First-principles data

Ga3Al2As3Sb2 (Cm) was studied in PET-MAD-S 1.6 (machine-learned potential), where its Debye temperature from elastic constants equals 309.5 K. Within PET-OMat-S (machine-learned potential), Co2Ga3Sn (Fmm2) is found to have a Debye temperature from elastic constants of 330.9 K. Within PBEsol, Mg2Cd3STe4 (R3m) is found to have a Debye temperature from elastic constants of 176.9 K. Within PBEsol, Sc4Te4Se (C2/m) is found to have a Debye temperature from elastic constants of 287.5 K. NbPb2 (Fddd) was studied in r²SCAN, where its Debye temperature from elastic constants equals 219.2 K. Ba4SrCa3Te8 (R-3m) was studied in PET-MAD-S 1.6 (machine-learned potential), where its Debye temperature from elastic constants equals 201.6 K. Ca2CdPAs (Cmc21) was studied in PET-MAD-S 1.6 (machine-learned potential), where its Debye temperature from elastic constants equals 321.6 K. Within PBEsol, CaAgO2 (C2/m) is found to have a Debye temperature from elastic constants of 401.9 K. K2CeAg2S4 (C2/m) was studied in PET-OMat-S (machine-learned potential), where its Debye temperature from elastic constants equals 229.1 K. Within PBEsol, Na2TeF6 (P312) is found to have a Debye temperature from elastic constants of 257.2 K. Mo2Zn (P-3m1) was studied in PBEsol, where its Debye temperature from elastic constants equals 367.0 K. VCr3 (Cmcm) was studied in PBEsol, where its Debye temperature from elastic constants equals 566.2 K. Within PBEsol, CaNi2P4 (Fddd) is found to have a Debye temperature from elastic constants of 426.9 K. LaWO4 (C2/c) was studied in PET-OMAD-S (machine-learned potential), where its Debye temperature from elastic constants equals 281.1 K. Within PET-MAD-S 1.6 (machine-learned potential), ScCu3Ag2 (R3m) is found to have a Debye temperature from elastic constants of 301.5 K. Within MACE-MPA-0 (machine-learned potential), Co2IrNi3GeSi5 (Pmm2) is found to have a Debye temperature from elastic constants of 372.3 K. Ti2AgAu3 (Imma) was studied in PET-OMat-S (machine-learned potential), where its Debye temperature from elastic constants equals 225.1 K. Within PBEsol, ScHfN2 (R-3m) is found to have a Debye temperature from elastic constants of 654.6 K. InGa2BP4 (Amm2) was studied in r²SCAN, where its Debye temperature from elastic constants equals 439.5 K. Within MACE-MPA-0 (machine-learned potential), La2Ru2Ga (C2/c) is found to have a Debye temperature from elastic constants of 193.0 K. Nb5Pt (P-1) was studied in PBEsol, where its Debye temperature from elastic constants equals 322.5 K. Zr2AuAg (P4/mmm) was studied in PBEsol, where its Debye temperature from elastic constants equals 231.8 K. Within r²SCAN, Hf3ZrPd4Ge4 (Pm) is found to have a Debye temperature from elastic constants of 354.5 K. Within PET-OMat-S (machine-learned potential), Hf3Ru2NiGa2Al (Amm2) is found to have a Debye temperature from elastic constants of 300.1 K.